DFT results

## triclinic Li2AgNiCl6 (P1)
r2SCAN+U results
distance to the next valence band of its spin: 0.03 eV

## Na3FeSiO4(CO3) (P21/m)
r2SCAN+U results
distance to the next valence band of its spin: 0.00 eV